Formula	Symmetry	Method	Result
Y3In	Pm-3m	r2SCAN	n(Y 4d) per atom summed over filled states 2.0; occupied Y 4d band center relative to the Fermi level -1.20 eV; n(In 5s) per atom summed over filled states 1.2; occupied In 5s band center relative to the Fermi level -5.67 eV; n(In 5p) per atom summed over filled states 2.6; occupied In 5p band center relative to the Fermi level -1.67 eV
ScHfInAl	P4mm	r2SCAN	n(In 5p) per atom summed over filled states 2.4; occupied In 5p band center relative to the Fermi level -2.94 eV; n(Al 3p) per atom summed over filled states 2.3; occupied Al 3p band center relative to the Fermi level -2.70 eV
La2Ru2Ga2B	C2/m	r2SCAN	n(La 5d) per atom summed over filled states 2.0; occupied La 5d band center relative to the Fermi level -2.34 eV; n(La 4f) per atom summed over filled states 0.2; occupied La 4f band center relative to the Fermi level -1.61 eV; n(Ru 4d) per atom summed over filled states 7.3; occupied Ru 4d band center relative to the Fermi level -2.25 eV
VMnSi4	C2/m	r2SCAN	n(V 3d) per atom summed over filled states 4.3; occupied V 3d band center relative to the Fermi level -1.93 eV; n(Mn 3d) per atom summed over filled states 6.2; occupied Mn 3d band center relative to the Fermi level -2.04 eV; n(Si 3p) per atom summed over filled states 2.8; occupied Si 3p band center relative to the Fermi level -4.91 eV
YPt2In3	P6/mmm	r2SCAN	n(In 5p) per atom summed over filled states 2.3; occupied In 5p band center relative to the Fermi level -3.78 eV
KPt2S3	R-3m	r2SCAN	n(K 3p) per atom summed over filled states 6.0; mean energy of the filled potassium 3p states measured from the valence band edge -13.81 eV; n(Pt 5d) per atom summed over filled states 8.6; mean energy of the filled platinum 5d states measured from the valence band edge -2.72 eV; n(S 3p) per atom summed over filled states 4.5; mean energy of the filled sulfur 3p states measured from the valence band edge -3.35 eV
TlPdGaF6	P312	r2SCAN	n(Ga 4s) per atom summed over filled states 0.4; mean energy of the filled gallium 4s states measured from the valence band edge -6.66 eV; n(Ga 4p) per atom summed over filled states 0.6; mean energy of the filled gallium 4p states measured from the valence band edge -4.74 eV; n(F 2p) per atom summed over filled states 5.6; mean energy of the filled fluorine 2p states measured from the valence band edge -3.55 eV
La2IrGe3	Pmm2	r2SCAN	n(La 5d) per atom summed over filled states 2.0; occupied La 5d band center relative to the Fermi level -2.48 eV; n(La 4f) per atom summed over filled states 0.2; occupied La 4f band center relative to the Fermi level -1.66 eV; n(Ir 5d) per atom summed over filled states 8.1; occupied Ir 5d band center relative to the Fermi level -2.57 eV